Calculated properties

formula & system & theory & remark & pre-reaction complex (PRC) formation energy from the free gas molecule and the empty glass host [eV] \\
\hline
glassy GeO$_{2}$ & reaction Ge-O + CH3OH → Ge-OCH3 + H-O of one molecule with one Ge-O bond, single typical site: bond length 1.76 Å, Ge under attack with 4 O neighbors, departing O with 2 Ge neighbors and a bond angle of 126° & r²SCAN on r²SCAN+rVV10 geometries & not checked against measurements; a learned potential made the glass & -0.32 \\